Formula; Symmetry; Case; Method; Remark; Result; measured
Ti₅Co₂; No. 15; -; PBEsol; -; "Voigt–Reuss–Hill shear modulus 35.45 GPa; Hill-averaged Young's modulus 96.30 GPa; Poisson's ratio (Voigt–Reuss–Hill average) 0.358; polycrystalline longitudinal sound velocity 5.288 km s⁻¹; shear sound speed (polycrystalline) 2.485 km s⁻¹; elastic Debye temperature θD 339.5 K"; -
Mn2Fe4CoNi5; Pmm2; +0.5% uniaxial strain along [010]; PBEsol; -; volume per atom 10.6 Å^3/atom; -
Ca₂IrGaO₆; No. 12; under biaxial strain of -0.75% in the (010) plane; GAM; -; "DOS near EF (about ±0.2 eV) 0.406 states/eV per atom; spin polarization near the Fermi level -89.33 %; highest spin moment of any atom 1.044 μB"; -
Al3Y3AgCuCd; P-6; -; PET-MAD-S 1.6 (machine-learned potential); -; E_f -0.46 eV per atom; -
Ta₇Pd₆; No. 166; -; HSE06; -; DOS near EF (about ±0.4 eV) 0.662 states/eV per atom; -
ordered Ba₀.₅Ca₀.₅HfO₃; No. 225; lattice fixed to that of BaSrHf₂O₆; MS1; -; calculated Eg^dir 4.037 eV; -
Cs3AuGe4; Pmmn; -1% uniaxial strain along [010]; PBEsol; -; electron band mass 0.90 m₀; -
ordered GeS₀.₂Te₀.₈; No. 44; -; B3LYP; -; calculated band-gap energy 1.02 eV; -
Ga₄SnSb₂Te; No. 42; Fmm2 ordered phase; r2SCAN; -; E_f -0.19 eV per atom; -
ordered Ga₀.₇₅Al₀.₂₅P₀.₂₅As₀.₇₅; No. 156; -; GFN1-xTB (tight binding); -; "C44 25.67 GPa; Poisson's ratio (Voigt–Reuss–Hill average) 0.275; Vickers hardness HV from an empirical formula 4.804 GPa; polycrystalline longitudinal sound velocity 4.808 km s⁻¹; shear sound speed (polycrystalline) 2.677 km s⁻¹; elastic Debye temperature θD 312.1 K"; -
In₄SiC₄; No. 186; -; HSE06; -; calculated band-gap energy 0.50 eV; -
Fe₂Pt₂Ni₃; No. 65; -; MACE-MPA-0 (machine-learned potential); -; E_f -0.03 eV per atom; -
Pt₂NiIrAl₆; No. 156; -; vdW-DF2; doubtful: it includes the strain energy of another functional's geometry; E_f -0.83 eV per atom; -
Hf5Ta; P-62m; -; r2SCAN; -; E_f 0.09 eV per atom; -
Ga₂TaSbO₈; No. 65; P = 6 GPa; B3LYP; -; calculated Eg^dir 3.905 eV; -
Ca2LaIn9; I4/mmm; I4/mmm order with 56% unlike pairs; HSE06; -; DOS near EF (about ±0.4 eV) 0.429 states/eV per atom; -
Zr₃PtPdNiCd₃; No. 189; -; TM; doubtful: it includes the strain energy of another functional's geometry; E_f -0.44 eV per atom; -
C₆H₃Cl₂NO₂; No. 11; P = 4 GPa; SOGGA; -; electron band mass 1.89 m₀; -
strontium orthovanadate (Sr₃V₂O₈); No. 166; under biaxial strain of +3% in the (0001) plane; HSE06; -; strain along the (0001) plane normal -1.818 %; -
Sc₅Sn₃; No. 193; -; WC; -; DOS near EF (about ±0.4 eV) 0.794 states/eV per atom; -
Fe2Si; P-3m1; -0.5% biaxial strain in the (0001) plane; LDA; -; "DOS near EF (about ±0.2 eV) 0.646 states/eV per atom; spin polarization near the Fermi level 38.39 %; highest spin moment of any atom 2.367 μB; MAE (positive for easy axis) -0.044 meV per atom; magnetocrystalline anisotropy constant K (K > 0 for an easy axis) -0.698 MJ/m³; orbital magnetic moment of the most magnetic element 0.013 μB"; -
Co₆AgAl₂; No. 69; -; PET-OMat-S (machine-learned potential); -; "Voigt–Reuss–Hill shear modulus 62.12 GPa; Hill-averaged Young's modulus 164.6 GPa; Poisson's ratio (Voigt–Reuss–Hill average) 0.325; polycrystalline longitudinal sound velocity 5.530 km s⁻¹; shear sound speed (polycrystalline) 2.817 km s⁻¹; elastic Debye temperature θD 408.8 K"; -
magnesium titanate (MgTiO₃); No. 155; ordered R32 structure with 75% unlike-atom pairs; WC; -; calculated band-gap energy 2.80 eV; MgTiO3 (geikielite, R-3): band gap 3.7 eV
K2NiF4-type calcium orthogermanate; -; -; WC; -; hole conductivity effective mass (directional harmonic mean) 1.246 m₀; -